Computed values

| crystal | space group | system | method | remark | mean outward shift of the defect site's first shell of neighbours [Å] | largest shift of a host atom [Å] |
|---|---|---|---|---|---|---|
| SnAu4Sr | #216 | neutral Au antisite on the Sn site, 24-atom cell | r²SCAN | - | -0.012 | 0.085 |
| Pd4V3 | #191 | neutral Pd antisite on the vanadium site, 28-atom cell | r²SCAN | - | 0.059 | 0.071 |
| ZnNi4Y2As3 | #115 | neutral Y vacancy, 30-atom cell | r²SCAN | - | -0.009 | 0.064 |
| Mn7YO12 | #204 | neutral O vacancy, 40-atom cell | r²SCAN | not the ground state | -0.051 | 0.236 |
| PdAu4In | C2/m | neutral Au vacancy (next to 7 Au, 3 In and 2 Pd), 36-atom cell | r²SCAN | - | -0.066 | 0.202 |
| Al2Mn3B2 | #65 | neutral Mn vacancy (6-fold site), 35-atom cell | PBEsol | - | -0.059 | 0.086 |
| W3NbS4Se4 | #187 | neutral W antisite on the Se site (site 2 of 2), 36-atom cell | r2SCAN+rVV10 | - | -0.326 | 0.403 |
| In5PtZr | #123 | neutral In vacancy (11-fold site), 28-atom cell | r²SCAN | - | -0.075 | 0.363 |
| InSrP | #156 | neutral P vacancy, 27-atom cell | r²SCAN | - | -0.054 | 0.224 |
| Au4FBr3 | Cmm2 | neutral F vacancy, 32-atom cell | r2SCAN+D3(BJ) | - | -0.222 | 0.225 |
| ordered Ag3Ta0.5Nb0.5S4 | #115 | neutral Nb antisite on the Ag site (site 2 of 3), 32-atom cell | r²SCAN | - | -0.166 | 0.209 |
| ZrAg2Rb2Se2Te2 | #5 | neutral Rb vacancy, 36-atom cell | r²SCAN | - | -0.039 | 0.392 |